* 4-atom Ru cluster on clean W2N(001) in the tetragonal β-Mo2N structure type, most stable horizontal arrangement: GGA-PBEsol (remark: the surface is metastable, as it has a lower form) minimum Ru-Ru interatomic distance in the cluster 2.64 Å, nearest-neighbour distance to surface N 1.89 Å, net Bader charge of the cluster -1.72 e, sum of the Hirshfeld spin moments of the cluster atoms 0.0 Bohr magnetons, cluster adhesion energy referenced to the unrelaxed gas-phase cluster in its supported shape (positive means bound) 19.89 eV
* a 5-atom Ru cluster on monolayer MoS2, lowest heaped or upright form: r2SCAN+rVV10 minimum Ru-Ru interatomic distance in the cluster 2.25 Å, nearest-neighbour distance to surface S 2.18 Å, net Bader charge of the cluster 0.91 e, sum of the Hirshfeld spin moments of the cluster atoms 5.2 Bohr magnetons, cluster adhesion energy referenced to the unrelaxed gas-phase cluster in its supported shape (positive means bound) 6.83 eV
* Ru3 cluster adsorbed on clean AlN(10-10), lowest-energy non-flat-lying structure: r2SCAN+rVV10 minimum Ru-Ru interatomic distance in the cluster 2.29 Å, nearest-neighbour distance to surface N 2.11 Å, net Bader charge of the cluster -0.30 e, sum of the Hirshfeld spin moments of the cluster atoms 5.8 Bohr magnetons, cluster adhesion energy referenced to the unrelaxed gas-phase cluster in its supported shape (positive means bound) 5.26 eV
* a 3-atom Ru cluster on α-cristobalite SiO2(101) with 4.9 NH2 per nm², lowest heaped or upright form: r2SCAN+rVV10 (remark: may include a change of the surface itself; the surface is metastable, as it has a lower form) minimum Ru-Ru interatomic distance in the cluster 2.36 Å, nearest-neighbour distance to surface N 2.30 Å, net Bader charge of the cluster -0.06 e, sum of the Hirshfeld spin moments of the cluster atoms 7.8 Bohr magnetons, cluster adhesion energy referenced to the unrelaxed gas-phase cluster in its supported shape (positive means bound) 2.14 eV
* Ru3 cluster adsorbed on clean InP(110), lowest-energy structure found, surface reactions included: r2SCAN+rVV10 (remark: an atom lies within the surface; it reacts with the surface, and a lower structure may well be missing) minimum Ru-Ru interatomic distance in the cluster 2.77 Å, nearest-neighbour distance to surface P 2.18 Å, net Bader charge of the cluster -0.53 e, sum of the Hirshfeld spin moments of the cluster atoms 0.0 Bohr magnetons, cluster adhesion energy referenced to the unrelaxed gas-phase cluster in its supported shape (positive means bound) 13.27 eV
* ruthenium cluster (n = 4) on a bare theta-phase TaN(0001) substrate with an tantalum-terminated surface, lowest-energy non-flat-lying structure: GGA-PBEsol minimum Ru-Ru interatomic distance in the cluster 2.30 Å, nearest-neighbour distance to surface Ta 2.41 Å, net Bader charge of the cluster -2.41 e, sum of the Hirshfeld spin moments of the cluster atoms 0.0 Bohr magnetons, cluster adhesion energy referenced to the unrelaxed gas-phase cluster in its supported shape (positive means bound) 16.69 eV
* Ru_5 cluster supported on a WSe2 monolayer, most stable horizontal arrangement: r2SCAN+rVV10 minimum Ru-Ru interatomic distance in the cluster 2.25 Å, nearest-neighbour distance to surface Se 2.36 Å, net Bader charge of the cluster 0.38 e, sum of the Hirshfeld spin moments of the cluster atoms 0.1 Bohr magnetons, cluster adhesion energy referenced to the unrelaxed gas-phase cluster in its supported shape (positive means bound) 3.38 eV
* Ru_2 cluster on the clean wurtzite ZnO(10-10) surface, most stable horizontal arrangement: r2SCAN+rVV10 minimum Ru-Ru interatomic distance in the cluster 2.16 Å, nearest-neighbour distance to surface O 2.03 Å, net Bader charge of the cluster 0.42 e, sum of the Hirshfeld spin moments of the cluster atoms 3.8 Bohr magnetons, cluster adhesion energy referenced to the unrelaxed gas-phase cluster in its supported shape (positive means bound) 4.06 eV
* 3-atom Ru cluster on the Cu(100) surface, most stable horizontal arrangement: r2SCAN+rVV10 minimum Ru-Ru interatomic distance in the cluster 2.35 Å, nearest-neighbour distance to surface Cu 2.49 Å, net Bader charge of the cluster -0.13 e, sum of the Hirshfeld spin moments of the cluster atoms 5.4 Bohr magnetons, cluster adhesion energy referenced to the unrelaxed gas-phase cluster in its supported shape (positive means bound) 8.44 eV
* cluster of 4 Ru atoms on graphene, lowest-energy non-flat-lying structure: r2SCAN+rVV10 minimum Ru-Ru interatomic distance in the cluster 2.20 Å, nearest-neighbour distance to surface C 2.11 Å, net Bader charge of the cluster 0.58 e, sum of the Hirshfeld spin moments of the cluster atoms 3.8 Bohr magnetons, cluster adhesion energy referenced to the unrelaxed gas-phase cluster in its supported shape (positive means bound) 2.63 eV
* Ru_5/m-ZrO2(-111) (clean surface), lowest-energy non-flat-lying structure: r2SCAN+rVV10 minimum Ru-Ru interatomic distance in the cluster 2.26 Å, nearest-neighbour distance to surface O 1.99 Å, net Bader charge of the cluster 0.37 e, sum of the Hirshfeld spin moments of the cluster atoms 4.0 Bohr magnetons, cluster adhesion energy referenced to the unrelaxed gas-phase cluster in its supported shape (positive means bound) 7.22 eV
* 2-atom Ru cluster on CH3-terminated Si(111), with one CH3 per top-layer Si atom, most stable horizontal arrangement: r2SCAN+rVV10 (remark: the flat form isn't level) minimum Ru-Ru interatomic distance in the cluster 2.12 Å, nearest-neighbour distance to surface H 1.99 Å, net Bader charge of the cluster 0.01 e, sum of the Hirshfeld spin moments of the cluster atoms 3.9 Bohr magnetons, cluster adhesion energy referenced to the unrelaxed gas-phase cluster in its supported shape (positive means bound) 0.55 eV